Q: What does RPBE on rescaled r2SCAN geometries give for cleavage through a sheet of Cu on Ni sites in the (110) plane of NiAl (space group Pm-3m) (2.16 Cu per nm² or 1 per 4 primitive cells of the plane, neutral cell, cut between atomic planes 2.02 Å apart, with Ni and Al outermost on both sides) (remark: not checked against measurements)?
A: The change in work of separation per Cu solute atom vs. the undoped crystal, without surface relaxation is -0.37 eV, the critical stress σc for rigid cleavage, estimated at the r²SCAN peak-stress opening is 22.2 GPa and the relative change in peak traction compared with the pure crystal, estimated at the r2SCAN peak opening is -2.7 %.

Task: estimate the r2SCAN+rVV10 on r2SCAN geometries result for cleavage through a sheet of Cu on Ti sites in the (100) plane of TiN (space group Fm-3m) (2.79 Cu per nm² or 1 per 4 primitive cells of the plane, neutral cell, cut between atomic planes 2.12 Å apart, with Ti and N outermost on both sides) (remark: not checked against measurements).
Answer: change in work of separation per Cu solute atom vs. the undoped crystal, without surface relaxation -0.51 eV, critical stress σc for rigid cleavage, estimated at the r²SCAN peak-stress opening 31.1 GPa and relative change in peak traction compared with the pure crystal, estimated at the r2SCAN peak opening -8.5 %